Calculated properties

Fm-3m Rh(111) on R-3m Ba3P2O8(0001) was studied in r2SCAN+rVV10 with HSE06 band edges (remark: this method failed a lab check: a barrier's change between two metals on one substrate), where its Schottky barrier to the conduction band equals 3.93 eV and its Schottky barrier to the valence band equals 3.13 eV.

Fm-3m Co2MnGe(100) on Pnma CaZrO3(010) was studied in r2SCAN+rVV10 with HSE06 band edges (remark: this method failed a lab check: a barrier's change between two metals on one substrate), where its Schottky barrier to the conduction band equals 2.14 eV and its Schottky barrier to the valence band equals 3.49 eV.

Within r2SCAN+rVV10 with HSE06 band edges, Rh(111) on Hf-ended SrHfO3(010) (orthorhombic perovskite structure) is found to have a Schottky barrier to the conduction band of 2.85 eV.

Within r2SCAN+rVV10 with HSE06 band edges, the hexagonal Ti₂AlC (0001)/rhombohedral CsICl₂ (01-12) interface (remark: this method failed a lab check: a barrier's change between two metals on one substrate) is found to have a Schottky barrier to the conduction band of 1.90 eV and a Schottky barrier to the valence band of 1.30 eV.

Os on ZnSe (001) was studied in r2SCAN with HSE06 band edges (remark: this method failed a lab check: a barrier's change between two contacts on one III–V crystal; this method failed a lab check: a barrier's change between two nitrides or other such compounds on Si or Ge), where its Schottky barrier to the conduction band equals 1.64 eV and its Schottky barrier to the valence band equals 0.646 eV.

Within r2SCAN+rVV10 with HSE06 band edges, the orthorhombic Pd₂B (101)/paraelectric BaAl₂O₄ (10-10) interface (remark: this method failed a lab check: a barrier's change between two metals on one substrate) is found to have a Schottky barrier to the conduction band of 2.11 eV and a Schottky barrier to the valence band of 3.52 eV.

the rock-salt InTe (110)/cubic Y₂O₃ (110) interface was studied in r2SCAN+rVV10 with HSE06 band edges (remark: this method failed a lab check: a barrier's change between two metals on one substrate), where its Schottky barrier to the conduction band equals 1.87 eV and its Schottky barrier to the valence band equals 3.81 eV.

Mg on InAs (110) was studied in r2SCAN with HSE06 band edges (remark: this method failed a lab check: a barrier's change between two contacts on one III–V crystal; this method failed a lab check: a barrier's change between two nitrides or other such compounds on Si or Ge), where its Schottky barrier to the conduction band equals -0.726 eV and its Schottky barrier to the valence band equals 0.975 eV.

the rock-salt NdTe (100)/tetragonal FeGa₃ (001) interface was studied in r2SCAN+rVV10 with HSE06 band edges (remark: this method failed a lab check: a barrier's change between two metals on one substrate; 4f levels left out), where its Schottky barrier to the conduction band equals 0.557 eV and its Schottky barrier to the valence band equals 0.364 eV.

Within r2SCAN+rVV10 with HSE06 band edges, the fcc Ag (111)/cubic K₂O (111) interface (remark: this method failed a lab check: a barrier's change between two metals on one substrate) is found to have a Schottky barrier to the conduction band of 2.55 eV and a Schottky barrier to the valence band of 0.666 eV.

Within r2SCAN+rVV10 with HSE06 band edges, Pm-3m PdCu3(111) on P63/mmc BN(0001) (remark: this method failed a lab check: a barrier's change between two metals on one substrate) is found to have a Schottky barrier to the conduction band of 2.79 eV and a Schottky barrier to the valence band of 2.73 eV.

La-ended La₂SiO₅ (010) (X1 oxyorthosilicate structure) with a Ni (111) overlayer was studied in r2SCAN+rVV10 with HSE06 band edges, where its Schottky barrier to the conduction band equals 2.45 eV.

Au(111) on PbWO4(101) (scheelite structure) was studied in r2SCAN+rVV10 with HSE06 band edges, where its Schottky barrier to the conduction band equals 2.54 eV.

the L12 HfIr₃ (111)/trigonal BaSb₂O₆ (11-20) interface was studied in r2SCAN+rVV10 with HSE06 band edges (remark: this method failed a lab check: a barrier's change between two metals on one substrate), where its Schottky barrier to the conduction band equals 0.980 eV and its Schottky barrier to the valence band equals 3.89 eV.

Within r2SCAN+rVV10 with HSE06 band edges, the δ-NbN (100)/tetragonal K₂UO₄ (001) interface (remark: this method failed a lab check: a barrier's change between two metals on one substrate) is found to have a Schottky barrier to the conduction band of 0.670 eV and a Schottky barrier to the valence band of 2.61 eV.

Within r2SCAN+rVV10 with HSE06 band edges, the bcc Nb (110)/hexagonal BeO (10-10) interface, coincidence cell 2 (remark: this method failed a lab check: a barrier's change between two metals on one substrate) is found to have a Schottky barrier to the conduction band of 4.60 eV and a Schottky barrier to the valence band of 4.99 eV.

Within r2SCAN+rVV10 with HSE06 band edges, Fm-3m Al(100) on Pm-3m BaSnO3(100) (remark: this method failed a lab check: a barrier's change between two metals on one substrate) is found to have a Schottky barrier to the conduction band of -1.46 eV and a Schottky barrier to the valence band of 4.04 eV.

Within r2SCAN+rVV10 with HSE06 band edges, Fm-3m VN(100) on I41/a BaWO4(001) (remark: this method failed a lab check: a barrier's change between two metals on one substrate) is found to have a Schottky barrier to the conduction band of 1.42 eV and a Schottky barrier to the valence band of 4.80 eV.

Within r2SCAN+rVV10 with HSE06 band edges, the fcc Pd (100)/spinel ZnAl₂S₄ (100) interface (remark: this method failed a lab check: a barrier's change between two metals on one substrate) is found to have a Schottky barrier to the conduction band of 1.35 eV and a Schottky barrier to the valence band of 2.06 eV.

the tetragonal CoPt (001)/orthorhombic antiperovskite Ba₃GeO (010) interface was studied in r2SCAN+rVV10 with HSE06 band edges (remark: this method failed a lab check: a barrier's change between two metals on one substrate), where its Schottky barrier to the conduction band equals 0.584 eV and its Schottky barrier to the valence band equals -0.00331 eV.

Within r2SCAN with HSE06 band edges, NiSi on ZnSe (001) (remark: this method failed a lab check: a barrier's change between two contacts on one III–V crystal; this method failed a lab check: a barrier's change between two nitrides or other such compounds on Si or Ge) is found to have a Schottky barrier to the conduction band of 0.678 eV and a Schottky barrier to the valence band of 1.61 eV.

the tetragonal CuAl₂ (110)/hexagonal CdSe (10-10) interface was studied in r2SCAN+rVV10 with HSE06 band edges (remark: this method failed a lab check: a barrier's change between two metals on one substrate), where its Schottky barrier to the conduction band equals -0.129 eV and its Schottky barrier to the valence band equals 1.59 eV.

WO₃ (010) (monoclinic tungsten trioxide structure) with a Ni (001) overlayer was studied in r2SCAN+rVV10 with HSE06 band edges, where its Schottky barrier to the conduction band equals 0.00942 eV.

PdIn on InGaAs2(001) was studied in r2SCAN with HSE06 band edges (remark: this method failed a lab check: a barrier's change between two contacts on one III–V crystal; this method failed a lab check: a barrier's change between two nitrides or other such compounds on Si or Ge), where its Schottky barrier to the conduction band equals 0.0233 eV and its Schottky barrier to the valence band equals 0.496 eV.

Y5Si3 on Si(111) was studied in r2SCAN with HSE06 band edges, where its Schottky barrier to the conduction band equals 0.328 eV and its Schottky barrier to the valence band equals 0.791 eV.

the tetragonal TiAl₃ (001)/cubic Cu₃NbS₄ (100) interface was studied in r2SCAN+rVV10 with HSE06 band edges (remark: this method failed a lab check: a barrier's change between two metals on one substrate), where its Schottky barrier to the conduction band equals 0.819 eV and its Schottky barrier to the valence band equals 1.76 eV.

the trigonal Ti₆O (10-10)/tetragonal K₂PdCl₄ (001) interface was studied in r2SCAN+rVV10 with HSE06 band edges (remark: this method failed a lab check: a barrier's change between two metals on one substrate), where its Schottky barrier to the conduction band equals 0.190 eV and its Schottky barrier to the valence band equals 2.86 eV.

Within r2SCAN with HSE06 band edges, C₄₉-TiSi₂ on Si (100), with Ge segregated at the interface (remark: this method failed a lab check: a barrier's change on adding atoms) is found to have a Schottky barrier to the conduction band of 0.547 eV and a Schottky barrier to the valence band of 0.572 eV.

Within r2SCAN+rVV10 with HSE06 band edges, the fcc Al (111)/pyroxene-type BiGaO₃ (010) interface (remark: this method failed a lab check: a barrier's change between two metals on one substrate) is found to have a Schottky barrier to the conduction band of 1.20 eV and a Schottky barrier to the valence band of 1.74 eV.

Within r2SCAN+rVV10 with HSE06 band edges, the fcc Ag (111)/trigonal CaMg₂As₂ (0001) interface, coincidence cell 2 (remark: this method failed a lab check: a barrier's change between two metals on one substrate) is found to have a Schottky barrier to the conduction band of 1.13 eV and a Schottky barrier to the valence band of 0.717 eV.

Within r2SCAN+rVV10 with HSE06 band edges, the hexagonal Co (0001)/trigonal BaMg₂As₂ (10-11) interface (remark: this method failed a lab check: a barrier's change between two metals on one substrate) is found to have a Schottky barrier to the conduction band of 0.139 eV and a Schottky barrier to the valence band of 1.43 eV.

Within r2SCAN+rVV10 with HSE06 band edges, the fcc Ni (100)/tetragonal SrTiN₂ (001) interface (remark: this method failed a lab check: a barrier's change between two metals on one substrate) is found to have a Schottky barrier to the conduction band of 0.895 eV and a Schottky barrier to the valence band of 1.02 eV.